Calculated properties

1. BaBe₂P₂ (P-3m1, no. 164): BEEF-vdW theoretical band gap 0.19 eV
2. SbS2 (C2/m): HSE06+D3(BJ) theoretical band gap 1.57 eV